CH3C(ads) on CoAl(110), mixed Al–Co termination, 0.91 nm² surface supercell; rev-vdW-DF2 (remark: the program warned about an electronic state); work function (5.5 per nm²) 3.53 eV; mean Bader charge per adsorbate (5.5 per nm²) -0.82 e; work function (6.6 per nm²) 3.48 eV; mean Bader charge per adsorbate (6.6 per nm²) -0.88 e; work function (7.7 per nm²) 3.37 eV; mean Bader charge per adsorbate (7.7 per nm²) -0.88 e
CuAl2 (I4/mcm), free-standing 0.57 nm thick (110) film, 5 atomic layers, both faces Al-terminated and cut 1.35 Å above the next Al layer, with 4.9 O atoms/nm² adsorbed in an ordered layer on the top face; DFT (r2SCAN) (remark: this method missed its lab check on elements' work functions); work function (mean of the top and bottom faces) 4.97 eV
I adatoms on the Ni-terminated (100) surface of δ-Ni2Si (axes b < a < c), 1.05 nm² surface supercell; rev-vdW-DF2; work function (6.7 per nm²) 4.99 eV; mean Bader charge per adsorbate (6.7 per nm²) -0.20 e; work function (7.6 per nm²) 5.16 eV; mean Bader charge per adsorbate (7.6 per nm²) -0.16 e
F-covered cubic TaN(100) at a coverage of 2.6 F atoms/nm², starting from the clean surface, surface unit cell of 0.77 nm²; rev-vdW-DF2//r2SCAN+rVV10 (remark: the starting surface has a lower form); work function 4.69 eV; change in work function from the unmodified surface 1.17 eV